{"formula": "wurtzite ZnO", "case": "complex of a S substitutional on O and a Sn substitutional on Zn, charge +2, C3v symmetry, local vibrational mode: the highest of 2 found about its light atoms, mainly a stretch of Sn-S, in a phonon gap", "xc": "HSE06 at r2SCAN's lattice", "remark": "its lab check passed, but had no case like this; further local modes may be missing", "vibrational frequency in the harmonic approximation [cm-1]": 346}
{"formula": "m-ZrO2", "case": "complex of a C substitutional on O and a Ta substitutional on Zr, charge -1, at a 4-fold site of O, C1 symmetry, local vibrational mode: the only one, mainly a stretch of Ta-C", "xc": "HSE06 at r2SCAN's lattice", "remark": "its lab check passed, but had no case like this", "vibrational frequency in the harmonic approximation [cm-1]": 894}
{"formula": "hydroxylated α-Al2O3(0001) surface with 15.3 bridging OH groups per nm²", "case": "band of the C-C stretch of CH bonded to two C (the higher in wavenumber of 2 such; one mode per cell) at the reacting site after the step O-H* + Hf(MeCp)2Me(OMe) → O-Hf(MeCp)2(OMe)* + CH4, supercell cross-section 1.4 nm²", "xc": "rev-vdW-DF2", "remark": "such values missed their lab check in r2SCAN+rVV10; the product may have lower forms", "vibrational frequency in the harmonic approximation [cm-1]": 1510}
{"formula": "zinc-blende GaAs", "sg": "F-43m", "case": "complex of a Be substitutional on Ga and interstitial H, charge 0, C3v symmetry, local vibrational mode: the 2nd highest of 4, 2-fold degenerate", "xc": "r²SCAN", "vibrational frequency in the harmonic approximation [cm-1]": 547, "harmonic vibrational frequency (64-site supercell, single k-point) [cm-1]": 559, "ω_harm (defect H → D) [cm-1]": 544}
{"formula": "OH-terminated α-cristobalite SiO2(101) with 4.9 single Si-OH groups per nm²", "case": "band of the bend of OH bonded to Si (mixed with the Si-O stretch of OH bonded to Si; the lower in wavenumber of 2 such; 4 modes per cell) at the reacting site before the step O-H* + SiMe3Cl → O-SiMe2Cl* + CH4, supercell cross-section 1.6 nm²", "xc": "rev-vdW-DF2", "remark": "such values missed their lab check in r2SCAN+rVV10", "intensity-weighted harmonic frequency ΣI_iω_i/ΣI_i [cm-1]": 904}
{"formula": "(2×1)-reconstructed Si(100) surface with each dimer atom capped by a single H", "case": "band of the antisymmetric C-H stretch of CH3 bonded to C (2 modes per cell) at the reacting site after the step Si-H* + Si(nPr)(OMe)3 → Si-Si(nPr)(OMe)2* + MeOH, supercell cross-section 1.2 nm²", "xc": "GGA-PBEsol", "remark": "the product may have lower forms", "intensity-weighted harmonic frequency ΣI_iω_i/ΣI_i [cm-1]": 3019}
{"formula": "gaseous BF2Cl⁺", "case": "doublet, cation of: chlorodifluoroborane", "xc": "ωB97X-D3(BJ)", "mode 1 harmonic frequency (6 modes sorted low to high) [cm-1]": 218, "mode 2 harmonic frequency (6 modes sorted low to high) [cm-1]": 337, "mode 3 harmonic frequency (6 modes sorted low to high) [cm-1]": 534, "mode 4 harmonic frequency (6 modes sorted low to high) [cm-1]": 557, "mode 5 harmonic frequency (6 modes sorted low to high) [cm-1]": 1134, "mode 6 harmonic frequency (6 modes sorted low to high) [cm-1]": 1705}
{"formula": "AlN(10-10) slab with a single H adsorbed on every top-layer N and a single NH2 on every top-layer Al", "case": "band of the rock of CH3 bonded to N (the highest in wavenumber of 3 such; 3 modes per cell) at the reacting site after the step N-H* + Hf(NMe2)4 → N-Hf(NMe2)3* + HNMe2, supercell cross-section 0.9 nm²", "xc": "r2SCAN+rVV10", "remark": "noisy force constants; the product may have lower forms", "intensity-weighted harmonic frequency ΣI_iω_i/ΣI_i [cm-1]": 1260, "harmonic frequency with H replaced by D [cm-1]": 1142}